First-principles data

We ran r²SCAN on AlCuRu (space group P4/nmm) (cell parameters taken from FeCuAl) (remark: without LO-TO splitting) and found that its highest Γ-point phonon frequency is 363 cm-1.